Computed values

crystal; symmetry; case; functional; remark; mh* (harmonic average over directions) [m₀]
C3H5I5NNb; Pna21, No. 33; -; r2SCAN+rVV10; -; 3.337
KZn2I5; C2, No. 5; -; LDA; -; 0.886
BaSrRhH5; Imm2; +1.2% uniaxial strain along [100]; HSE06; doubtful; 1.674
CsNaBr2; P4/nmm, No. 129; -; PBEsol; -; 1.242